compound, symmetry, case, functional, remark, result
WO2Cl2 adsorbed on Si-terminated tetragonal WSi2(112) precovered with 8.0 Cl per nm², -, 1.24 nm² cell, rev-vdW-DF2, "the surface itself rearranges; the layer rearranges into a higher form than its reference, and a lower one may exist; an adsorbed state may be short-lived; the layer has a lower arrangement that the search missed; may include a further rebuilding of the surface", net adsorbate charge (Bader partitioning of the electron density) -2.72 e; work function shift upon adsorption -0.07 eV; highest adsorbate normal-mode frequency (harmonic approximation) 673 cm^-1
beta-Ga2O3, C2/m, "Be on Ga's site next to C on O's site, charge 0, spin 1/2, on the Ga site with 4 O at a mean 1.84 Å and the O site with 3 Ga at a mean 1.87 Å, about C1 symmetry, nucleus: O with 1 C at 1.47 Å and 3 Ga at 1.99 to 2.23 Å, 1.47 Å from the atom with the most spin", HSE06 hybrid DFT, this charge is never the stable one, ¹⁷O Fermi contact term -7.56 MHz; anisotropic ¹⁷O hyperfine coupling constant b (A∥ = a + 2b) -9.08 MHz; nuclear quadrupole coupling constant of ¹⁷O -6.62 MHz; EFG asymmetry parameter η 0.43; net unpaired spin inside the atomic Voronoi polyhedron 0.051 electrons; site-projected net spin of s character (PAW sphere) 0.001 electrons
one chlorine atom introduced into the amorphous Ta₄N₅ structure, -, "in one cell, at the most stable site, with nearby atoms Ta 2.48, Ta 2.54, Ta 2.59, Ta 2.64, Ta 2.67, N 2.76, N 2.81 Å away", r2SCAN meta-GGA, "a most stable site has a host atom moved to another place, and a lower one may have been missed; a learned potential made the glass", Bader charge on Cl -0.77 e; approx. partial volume V_Cl 10.8 Å^3; maximum host-atom displacement d_max (found for nitrogen) 3.48 Å
hexagonal La2O3, P-3m1, "Al on La's site next to interstitial O, charge +1, spin 1/2, about C1 symmetry, nucleus: O with 1 O at 1.34 Å and 3 La at 2.57 to 3.18 Å, part of the defect and with the most spin", r2SCAN on HSE06 geometries, -, nuclear quadrupole coupling constant of ¹⁷O 15.2 MHz; net unpaired spin inside the atomic Voronoi polyhedron 0.506 electrons
TiAl₂, "Cmmm, #65", "site-exchange disorder, long-range order parameter S = -0.01 (S = 1 fully ordered, S = 0 fully random), ferromagnetic starting moments", r2SCAN on PBEsol geometries, this functional tends to overestimate metals' moments; relaxed without spin, "g(EF), electronic density of states per atom at the Fermi level 0.63 states/(eV atom); excess energy per atom over the defect-free crystal 0.228 eV/atom"
2D NbOClBr of NbOI₂ type with alternating Cl–Br bridge order and metal pairing across Cl, -, relaxed from a polar initial structure, r2SCAN meta-GGA, not checked against measurements, VBM relative to the vacuum level above -6.211 eV; energy of the conduction band bottom with the top-side vacuum level set to zero -5.091 eV
a-InZnO (In:Zn = 5:1), -, "Zn atom (bonded to 4 O at 1.93 to 1.98 Å), non-defective cell, melt-quench realization 7", LAK on r2SCAN geometries, such values missed their lab check; a learned potential made the glass, C_Q(⁶⁷Zn) 12.1 MHz
TiAl₃, "I4/mmm, #139", "V(Al)-Oᵢ complex, vacancy on the 4d Al site, in a hole beside the vacant site, D022 structure", RPBE, not checked against measurements, "formation energy above that of the most favorable O site, at the Al-rich extreme where the formation energy of a native defect falls to zero 2.17 eV; formation energy above that of the most favorable O site, at the Ti-rich extreme where the formation energy of a native defect falls to zero 1.03 eV; E_f − E_f,min for O sites at mid-range chemical potentials 1.33 eV"
gas-phase reaction CuCp(CNMe) → CuCp + CNMe, -, CNMe: methyl isocyanide, a collision-limit estimate on CCSD(T)//PBE0-D3(BJ), not checked against measurements, "upper-bound log10 k(p→∞) at 200 °C, with k in s⁻¹ -7.7; upper-bound log10 k(p→∞) at 300 °C, with k in s⁻¹ -3.2; upper-bound log10 k(p→∞) at 400 °C, with k in s⁻¹ -0.1"
"NH₂/H-terminated AlN(101̄0) (one NH₂ on each surface Al, one H on each surface N)", -, "band of the Si-N stretch of NH bonded to Al and Si (mixed with the skeletal bend at Si bonded to three C and N; one mode per cell) at the reacting site after the step N-H* + SiMe3(NMe2) → N-SiMe3* + HNMe2, cell area 0.9 nm²", rev-vdW-DF2, the product may have lower forms, band position (harmonic approximation) 901 cm^-1
2H-MoS₂, "P6₃/mmc, #194", "W(Mo)-C(S) complex, 2H polytype, at the measured lattice, charge 0, Cs symmetry, local vibrational mode: the 2nd highest of 3", RPBE, -, harmonic wavenumber ν̃ 605 cm^-1
ZrHfO₄, "Pc, #7", "N(O)-Mg(Hf) complex, polar orthorhombic phase, Hf and Zr in alternate (001) planes, charge +2, spin 1/2, on the O site with 2 Hf and 1 Zr at a mean 2.11 Å, about C1 symmetry, nucleus: O with 1 N at 1.34 Å, 1 Mg at 2.09 Å, 1 Zr at 2.39 Å and 1 Hf at 2.89 Å, 1.34 Å from the atom with the most spin", DD-PBE0 on HSE06 geometries, -, ¹⁷O Fermi contact term -20.0 MHz; anisotropic ¹⁷O hyperfine coupling constant b (A∥ = a + 2b) -36.6 MHz; nuclear quadrupole coupling constant of ¹⁷O -12.2 MHz; net unpaired spin inside the atomic Voronoi polyhedron 0.199 electrons
"vacancy-compensated Y-doped HfO₂ in the antipolar Pbca structure, 6.25% Y on cation sites, 1.56% V_O on O sites", -, "lattice-matched to the polar phase's (111) plane under +2% biaxial strain, own minimum-energy orientation, cation disorder from a single Hf₃₀Y₂O₆₃ SQS", r2SCAN+rVV10, -, ECN of Y 6.9; average length of bonds to Y 2.304 Å; ECN of Hf 6.6; average length of bonds to Hf 2.140 Å; ECN of O 3.4; average length of bonds to O 2.145 Å
RhSi, "Pnma, #62", "isolated [100] nanowire with a diameter of 0.79 nm, made, 20 atoms per unit cell, composition Rh₁₀Si₁₀, T = 300 K, transport along the wire axis", PBEsol on rescaled r2SCAN geometries, not checked against measurements; partly reconstructed from the ideal cut, ballistic conductance at E − EF = -0.2 eV 1.75 G₀; ballistic conductance at E − EF = -0.1 eV 2.12 G₀; ballistic conductance at E − EF = +0.1 eV 1.56 G₀; ballistic conductance at E − EF = +0.2 eV 2.10 G₀
the reaction Sc(MeCp)3* → Sc(cyclo[C(CH2)CHCHCHCH])(MeCp)2* + H* on Al/Sc-terminated Al3Sc(111) precovered with 2.0 (MeCp) per nm², -, 2.03 nm² cell, RPBE//rev-vdW-DF2, "the surface itself rearranges; the reactant is unbound in this method, so this means little", activation barrier relative to the adsorbed reactant 1.01 eV
BH₃* → BH₂* + H* on acac-precovered Mo(110) (2.3 acac/nm²), -, "1.75 nm² cell, acac: acetylacetonate", harmonic transition-state theory on rev-vdW-DF2, "this method missed its lab check on clean surfaces' barriers; the layer has a lower arrangement that the search missed; the barrier may be too high, as the path starts above the reactants' lowest state", log10 of the forward rate constant in s⁻¹ at 200 °C 9.1; log10 of the forward rate constant in s⁻¹ at 300 °C 9.9; log10 of the forward rate constant in s⁻¹ at 400 °C 10.5
polar o-phase (Pca21) ZrO₂ (001) film with 6 layers of metal ions and vacuum on both sides, -, "clean slab at +1.5% equibiaxial strain, polar axis along [001], surfaces named for the initial (as-cut) polarization direction", one-shot HSE06 on r2SCAN+rVV10 orbitals and geometries, "not checked against measurements; the film left that phase as it relaxed, and what it became depends on the search; the k-mesh can miss a band edge", EA of the positively polarized surface 2.85 eV; χ (P⁻ surface) 2.85 eV
reaction cyclo[C(CH3)(NCH3)N(CH3)SiH2]* → SiH2N(C(CH3)(NCH3))(CH3)* on Ni/Si-terminated NiSi(010) (axes b < a < c), -, -, RPBE//rev-vdW-DF2, "a bond is so stretched that an adsorbate may be little more than its pieces; the barrier may be far too high, as the path may not begin at the reactant's lowest pose; the path may not begin at the reactant's pose", activation barrier relative to the adsorbed reactant 0.31 eV
cubic BAs, F-43m, "Ti on B's site, net spin 0 μB at charge +1 and 1 μB at charge 0, in a metastable form at charge +1", HSE06 hybrid DFT, "such barriers missed their lab check, and real ones can be far lower", "classical barrier to hole trapping by the defect in charge state 0, from configuration-coordinate curves 0.46 eV; Marcus barrier for valence-band hole capture by the 0 charge state 0.46 eV"
isolated Ge adatom on Ag(111), -, -, RPBE, not checked against measurements, adsorption energy referenced to the isolated gas-phase atom (negative if bound) -2.376 eV
an extra H atom in amorphous W2C, -, "mean over cells, most stable site half filled in equilibrium with ideal H2 gas", RPBE on rescaled r2SCAN geometries, not checked against measurements; a learned potential made the glass, log₁₀ P (gas pressure P in bar) at 25 °C 10.1; log₁₀ P (gas pressure P in bar) at 100 °C 9.5; log₁₀ P (gas pressure P in bar) at 400 °C 8.4
glassy In₂O₃, -, "In atom (with a share of the trapped electrons; neighbours O at 2.15, 2.15, 2.18, 2.21 and 2.45 Å; nearest metal In at 2.86 Å; 2.67 Å from the defect) at interstitial H (charge -1; as a hydroxyl; nearest metals In at 2.4 Å, In at 2.5 Å, In at 2.7 Å, In at 2.9 Å and In at 2.9 Å)", r2SCAN meta-GGA, "a learned potential made the glass; it may ionize in a larger cell; metals trap two of the electrons, and in HSE06 such forms are almost never as stable as charge +1; includes a lasting rearrangement of the glass", s-electron gain inside the atomic sphere vs. the same atom with no defect 0.05
decomposition of SiH₃CH₃* to CH₃* + SiH₃* on t-MoSi₂(112) with Si termination and a precoverage of 19.4 Mo/nm², -, surface cell area 1.24 nm², optB88-vdW//rev-vdW-DF2, the same calculation in rev-vdW-DF2 missed its lab check on clean surfaces' barriers; the clean surface was searched harder than the layer; it binds differently on the clean surface, "transition-state destabilisation relative to the clean surface, both energies referenced to the gas (positive = less stable) -2.49 eV"
otherwise H-terminated Si(001)-(2×1), -, "reaction GeH3SiH3(g) → GeH2SiH3* + H* (dissociative adsorption) at the two atoms of one dimer (bare Si and bare Si), 2.36 nm² supercell", HSE06-D3(BJ)//r2SCAN+rVV10, "its k-points omit Γ, so the gap may be too wide", calculated energy gap of the unreacted thin slab including surface states 1.56 eV; top of the slab's occupied states referenced to vacuum before the step -5.34 eV; pre-reaction slab LUMO (vs. vacuum) -3.78 eV; calculated band gap Eg of the thin slab with surface states at the transition-state geometry 1.80 eV; calculated energy gap of the thin slab including surface states with the products bound to the surface 2.40 eV